Ti3NiBi (#11) was studied in r²SCAN, where its n(Ti 3d) per atom summed over filled states equals 3.0, its occupied Ti 3d band centre relative to EF equals -1.66 eV, its n(Ni 3d) per atom summed over filled states equals 8.8, its occupied Ni 3d band centre relative to EF equals -2.68 eV, its n(Bi 6s) per atom summed over filled states equals 1.7 and its occupied Bi 6s band centre relative to EF equals -11.78 eV.

Within r²SCAN, LaMg7Al5 (Imm2) is found to have an enthalpy of formation of -0.13 eV atom⁻¹.

Within r2SCAN+rVV10, NH4Li(NH3)4PNH2S3·NH3 (#2) is found to have a bulk modulus B0 of 15 GPa.

CsTe4 (#14) was studied in r2SCAN+rVV10, where its mean atoms-in-molecules (AIM) charge on Cs equals 0.78 e and its mean atoms-in-molecules (AIM) charge on Te equals -0.20 e.